crystal, system, theory, remark, result
"W(NtBu)2(NMe2)2 adsorbed on bare Si(100), with buckled dimers (p(2×2))", "coverage 0.42 per nm², intact", rev-vdW-DF2//r2SCAN+rVV10, "the same calculation in r2SCAN+rVV10 missed its lab check; the gap nearly closes, so it's sensitive to the cell and method", adsorption energy E_ads (negative = exothermic) -3.88 eV
TaCl₅ on α-cristobalite SiO₂(101) with 2.4 trimethylsiloxy and 2.4 OH groups per nm², "coverage 0.61 per nm², intact", rev-vdW-DF2//r2SCAN+rVV10, "not checked against measurements; distant slab atoms move, so it may depend on the cell's size; one of several forms of this termination", adsorption energy E_ads (negative = exothermic) -0.63 eV
"W(CO)6 adsorbed on fluorinated monoclinic HfO2(-111), with 18.3 F per nm²", "coverage 0.76 per nm², intact", RPBE-D3//r2SCAN+rVV10, "not checked against measurements; the surface is metastable, as it has a lower form; a bond of the surface opens", adsorption energy E_ads (negative = exothermic) -0.34 eV
"atomic O adsorbed on hydroxylated α-Al2O3(0001), with 15.3 bridging OH per nm²", coverage 0.73 per nm², r2SCAN+rVV10, not checked against measurements, adsorption energy E_ads (negative = exothermic) -1.16 eV; Ead referenced to 0.5 O₂ 1.68 eV